## CsCl-structured NiAl(110) on both sides of 15.5 O atoms per square nanometre, bottom-up layer sequence, 0° between close-packed rows
r2SCAN + Landauer transport results
remark: this method missed its lab check on sharp joins of pure metals; an idealized interface; a lower structure may exist
specific resistance: 9.15 fΩ m²
mean electron reflection probability: 90.4 %
Landauer conductance per area: 0.09878 ×10¹⁵ S/m²

## acetic acid adsorbed on bare monoclinic HfO2(-111), coverage 0.76 per nm², reacted: split into C2H3O2 (on Hf) and H (on O), 1 O-H bond opened
r2SCAN+rVV10 results
remark: other products may be lower
reactive adsorption energy from the gas (negative if exothermic): -2.98 eV

## amorphous oxide with a metal composition of In:Ga:Zn = 5:1:6, Zn atom (bonded to 4 O; to 5 O without the defect; 3.91 Å from the defect) at interstitial H (charge +1; as a hydroxyl; nearest metals Zn at 2.5 Å, Zn at 2.6 Å, In at 2.7 Å, In at 3.0 Å and Zn at 3.3 Å)
r2SCAN results
remark: not checked against measurements; a learned potential made the glass; without the cell's charged background, about 0.2 eV higher per unit of positive charge; with the core hole its sign may differ
initial-state Zn 1s binding-energy shift (relative to its element's mean in the defect-free film): 0.35 eV
initial-state Zn 1s binding-energy shift (relative to the same atom without the defect): 0.05 eV

## gas-phase oxidative-addition pathway from PtCl₂(CO) + HCl to PtHCl₃(CO)
transition-state theory with Eckart tunneling on PBE0-D3(BJ)//ωB97X-D3(BJ) results
remark: the same calculation in ωB97M-V missed its lab check on rates; may be far slower at low pressure
log10 of the rate constant in cm³ molecule⁻¹ s⁻¹ (100 °C, high-pressure limit): -14.6
log10 of the rate constant in cm³ molecule⁻¹ s⁻¹ (200 °C, high-pressure limit): -14.3
log10 of the rate constant in cm³ molecule⁻¹ s⁻¹ (300 °C, high-pressure limit): -14.1
log10 of the rate constant in cm³ molecule⁻¹ s⁻¹ (400 °C, high-pressure limit): -13.9

## rutile TiO2 with 1 Be for Ti and 1 interstitial Be in 16 formula units, lowest arrangement found, stress-free, space group C2/m, the ideal rutile cell's axes a ≤ b
PBEsol on r2SCAN+rVV10 geometries results
remark: not checked against measurements; the rutile cell is partly reconstructed; the rutile cell can't hold a distortion that may lower it
mean Born effective charge of Ti along a: 5.83 e
mean Born effective charge of Ti along b: 6.20 e
mean Born effective charge of Ti along c: 7.09 e
mean Born effective charge of Be along a: 2.28 e
mean Born effective charge of Be along b: 1.82 e
mean Born effective charge of Be along c: 2.53 e

## isolated TiO₂(001) slab of 6 cation layers cleaved from bulk anatase (I41/amd), 2×2 in-plane cell, 2 excess O bonded as peroxide on each of the two surfaces per 57 Å²
PBEsol on r2SCAN+rVV10 geometries results
remark: not checked against measurements
surface energy (mean of both faces, relative to the crystal and free O2 at 0 K): 1.03 J/m²
energy change from the bare film (per O added as a peroxide, taking up O2, negative if favorable): -0.120 eV
magnitude of the difference between its faces' vacuum levels: 0.01 eV

## Si–Ge bond cleavage in SiH₂(GeH₃)-GeH₃ (a cluster model of SiGe) by HF₂⁻ in aqueous solution, 1 M etchant, 3 more waters treated explicitly, associative channel
ωB97M-V/SMD//B3LYP-D4 results
remark: this method missed its lab check
Gibbs energy of the reactant complex relative to the separated reactants (25 °C): 29.3 kJ/mol
Gibbs energy of the first transition state relative to the separated reactants (Si-F forms, 25 °C): 57.7 kJ/mol
Gibbs energy of the first intermediate relative to the separated reactants (adduct, 25 °C): 55.2 kJ/mol
Gibbs energy of the second intermediate relative to the separated reactants (with the bond broken and a new group on the center, 25 °C): 72.3 kJ/mol
Gibbs energy of the third transition state relative to the separated reactants (Si-F forms and H transfer, 25 °C): 74.4 kJ/mol
Gibbs energy of the third intermediate relative to the separated reactants (with the bond broken and a new group on the center, 25 °C): 72.2 kJ/mol

## the gas-phase dissociative ionization e⁻ + W(NtBu)(NMe2) → W(NMe2)⁺ + NtBu + 2 e⁻
B2GP-PLYP-D3(BJ)//ωB97X-D3(BJ) results
remark: not checked against measurements; a ground state's spin is unsure
thermochemical threshold energy at 0 K: 11.97 eV

## α-Al2O3 (R-3c), F on O's site next to a vacancy of Al, charge 0, spin 1, about C1 symmetry, nucleus: Al with 6 O at 1.82 to 1.98 Å, 1.93 Å from the atom with the most spin
HSE06 results
remark: the isotropic part lacks core polarization
principal ²⁷Al hyperfine value (smallest in size): -11.0 MHz
principal ²⁷Al hyperfine value (middle in size): -12.8 MHz
principal ²⁷Al hyperfine value (largest in size): -13.1 MHz

## atomic S adsorbed on bare C54-TiSi2(001), coverage 0.64 per nm²
r2SCAN+rVV10 results
remark: the thin slab distorts; the surface is metastable, as it has a lower form
deformation energy of the surface: 0.35 eV
interaction energy of the deformed adsorbate and surface: -5.87 eV
nonlocal dispersion term of the adsorption energy: -0.16 eV
zero-point energy change on adsorption: 0.04 eV
highest harmonic wavenumber of the adsorbate: 442 cm-1

## O⁻ formation from gaseous AlOCl by electron-induced ion-pair dissociation, leaving AlCl⁺
CCSD(T)//ωB97X-D3(BJ) results
remark: not checked against measurements
thermochemical threshold energy at 0 K: 12.19 eV

## adsorbate-free Cu(111), C atom (bonded to H, 2 C and Hf; one of 10 alike) of intact adsorbed HfCp2Cl2, adsorbate coverage of 1.14 per nm²
PBEsol ΔSCF on r2SCAN+rVV10 geometries results
remark: not checked against measurements
core-level C 1s binding-energy shift (relative to C bonded to H, 2 C and Hf in gaseous HfCp2Cl2, after adding the adsorbate-free surface's work function): -0.89 eV

## pair of neutral Sb and Ba atoms in vacuum, most stable electronic state found
scalar-relativistic r2SCAN results
highest occupied orbital energy (2.4 Å apart): -3.67 eV
highest occupied orbital energy (2.6 Å apart): -3.46 eV

## zincblende Al₀.₈₃Sc₀.₁₇N doped with O on 6.25% of anion sites and compensated by vacancies on 2.08% of cation sites, zero pressure, one Al₃₉Sc₈N₄₅O₃ SQS
r2SCAN+rVV10 results
effective coordination number of O: 2.7
mean bond length of O: 1.852 Å

## OH-terminated m-ZrO₂(-111) (4.5 bridging OH nm⁻²), Br atom (bonded to Zr of the surface; accepting 2 H bonds from O) of reacted HBr (split into Br (on Zr) and H (on O)), adsorbate coverage of 0.75 per nm²
PBEsol ΔSCF on r2SCAN+rVV10 geometries results
remark: not checked against measurements; other products may be lower
core-level Br 3d5/2 binding-energy shift (relative to Br bonded to H in gaseous HBr): -4.06 eV

## quartz (SiO₂) (P3₂21), Be atom occupying a Si lattice site, lowest formation energy configuration for each q
HSE06 results
remark: the supercell may bias an open shell's anisotropy; not checked against measurements
slope of the formation energy with tensile biaxial strain in the (001) plane (charge -1, Fermi level at the valence band top): -46 meV/%
slope of the formation energy with tensile strain under uniaxial stress along [100] (charge -1, Fermi level at the valence band top, minimum over orientations): -38 meV/%
slope of the formation energy with tensile strain under uniaxial stress along [100] (charge -1, Fermi level at the valence band top, maximum over orientations): -1 meV/%

## MoO₂Br/Mo(110)
rev-vdW-DF2 results
remark: this method missed its lab check; some starts fell apart, so it may be short-lived
adsorption energy (negative if bound): -5.62 eV
formation energy (against Mo(s), HBr(g), H2O(g) and H2(g)): -3.90 eV

## amorphous InGaZnO₄ quenched at 3 K/ps, Ga atom (bonded to 5 O at 1.84 to 2.12 Å), pristine structure from quench run 1
HSE06 on r2SCAN geometries results
remark: such values missed their lab check; a learned potential made the glass
quadrupole coupling C_Q of ⁷¹Ga: -13.5 MHz

## ScAu₂ (I4/mmm)
r2SCAN results
lattice constant a: 3.542 Å
lattice constant c: 8.755 Å
expt.: a = 3.508, c = 8.725 Å (MoSi2 type)

## bare Ru(0001), reaction HfCl4 → HfCl3* + Cl* at a full inhibitor layer of 1,3-dimethylimidazol-2-ylidene (bound by IMe → C5H7N2* + ½ H2; 3.8 per nm²), 1.57 nm² cell
rev-vdW-DF2//r2SCAN+rVV10 results
remark: not checked against measurements; an unconfirmed saddle
transition-state energy (relative to the separated reactants): 1.52 eV
activation barrier (from the adsorbed state): 1.99 eV
shift of the transition-state energy by the inhibitor (inhibited less uninhibited surface, each at its best site): 3.85 eV

## SiClI on Ni-terminated δ-Ni₂Si(100), axes b < a < c
RPBE//rev-vdW-DF2 results
remark: the same calculation in rev-vdW-DF2 missed its lab check; an adsorbate has partly split
formation energy (against HCl(g), SiH4(g), HI(g) and H2(g)): -2.48 eV

## 4H-SiC, Na interstitial defect, minimum-energy geometry along the jump path
PBEsol results
remark: not checked against measurements
relaxation volume (charge +1, Fermi level at the valence band top): 11.3 Å³
relaxation volume (charge +1, Fermi level at the conduction band bottom): 11.5 Å³

## fluorinated MgO(111), with 13.1 bridging F per nm²
HSE06 ΔSCF on r2SCAN+rVV10 geometries results
remark: its lab check passed, but had no case like this; its calibration, in a metal, may not carry over
core-level Mg 2p3/2 binding energy (interior line, about 3 Å deep, from the vacuum level, calibrated to one measured line): 56.08 eV

## rearranged form of amorphous Si3N4 with F and NH, after replacing 2.6 N per nm² by 3 F each, 1.16 nm² slab cell
rev-vdW-DF2//r2SCAN+rVV10 results
remark: a rebuilt layer, which a real surface needn't reach; one patch of a glass that a learned potential made
shift of the vacuum level from the unmodified surface (against the potential deep in the slab): 0.40 eV